Simulation summary

According to DFT-PBE, La2Ti2O5S in P4/mmm (remark: doubtful: it includes the strain energy of another functional's geometry) has a formation energy of -2.85 eV/atom.
According to PET-MAD-S 1.6 (machine-learned potential), Ag3Bi2SbSe6 in P-3m1 has a formation energy of -0.28 eV/atom.
According to DFT (LDA), CSiTaZr in R3m, No. 160 (remark: doubtful: it includes the strain energy of another functional's geometry) has a formation energy of -0.60 eV/atom.
According to DFT (r2SCAN), Hf3Te4 in R-3m, No. 166 (remark: doubtful: it includes the strain energy of another functional's geometry) has a formation energy of -0.61 eV/atom.
At the PET-MAD-S 1.6 (machine-learned potential) level, cesium hexafluorostannate (Cs2SnF6) in Fm-3m, No. 225 shows a formation energy of -3.01 eV/atom.
According to DFT (r2SCAN), wurtzite aluminum antimonide has a formation energy of -0.26 eV/atom. In experiments on AlSb (F-43m), the formation enthalpy is -12.034 kcal/mol (298 K).
At the PET-OMat-S (machine-learned potential) level, AlBGd3 in Pm-3m, No. 221 shows a formation energy of -0.13 eV/atom.
According to PBE+D3(BJ), Br6RuSb in P-31m, No. 162 has a formation energy of -0.61 eV/atom.
At the MACE-MPA-0 (machine-learned potential) level, CCo4Mn4N in P4/mmm, No. 123 shows a formation energy of 0.01 eV/atom.
At the DFT (r2SCAN) level, Al2LaO6Y in I-42m, No. 121 shows a formation energy of -3.60 eV/atom.
According to DFT-PBE, CdZnSe2 in P3m1 has a formation energy of -0.65 eV/atom.
At the DFT-PBEsol level, InGaNSb in P3m1 shows a formation energy of 0.03 eV/atom.
At the WC level, B2 cobalt aluminide in Pm-3m, No. 221 shows a formation energy of -0.62 eV/atom. Experimentally, CoAl (Pm-3m) has a formation enthalpy of -113 kJ/mol, or -0.585 eV/atom.
According to r²SCAN+rVV10, an atomically thin sheet of GST124 (GeSb2Te4) has a formation energy of -0.05 eV/atom.
According to DFT-PBE, BrPSc2 in P4/mmm, No. 123 has a formation energy of -0.93 eV/atom.
At the revPBE level, MgO6Sn2Zn in Cm, No. 8 (remark: doubtful: it includes the strain energy of another functional's geometry) shows a formation energy of -1.59 eV/atom.